an O vacancy near the interface of amorphous SiO2 on amorphous InGaZnO4 (model 2), 5.7 Å into the amorphous SiO2 from interface 2, at a site bonded to 2 Si / DFT (r2SCAN) (remark: one site in one model; one charge is only metastable; not converged with the cell's size; the same calculation in HSE06 missed its lab check) / ε(+2/+1) − E_VBM, a-InGaZnO4 1.81 eV / ε(+1/0) − E_VBM, a-InGaZnO4 1.70 eV
Cu on Ga's site near the interface of amorphous Al2O3 on amorphous InGaZnO4, 1.9 Å into the amorphous InGaZnO4 from interface 1 / TASK (remark: one site in one model; one charge is only metastable; the glass itself may hold the carrier; includes a wider rearrangement of the stack; its depth differs with its charge; the same calculation in HSE06 missed its lab check) / ε(+1/0) − E_VBM, a-InGaZnO4 -0.66 eV
missing O atom near the interface of amorphous HfO2 with amorphous InGaZnO4, d = 4.1 Å from interface 2 into a-InGaZnO4, first shell 1 Ga / 3 In / HISS (remark: one site in one model; one charge is only metastable; the glass itself may hold the carrier; the defect moves or rebonds away from this site; a nearby site is lower; a lower state of another sort isn't counted; a lower structure may be missing; the same calculation in HSE06 missed its lab check) / ε(+2/+1) − E_VBM, a-InGaZnO4 4.20 eV / ε(+2/0) − E_VBM, a-InGaZnO4 3.69 eV